DFT results

1. rock-salt LiBr (001) surface [Fm-3m], 16.2 Å thick layer: DFT-LDA surface energy 0.21 J/m²
2. alpha-cristobalite SiO2 (001) surface [P4_32_12], 8.8 Å thick layer: Vashishta (force field) surface energy 0.32 J/m²; vs expt.: SiO2 (amorphous): mean surface energy = 0.27 J/m² (surface enthalpy)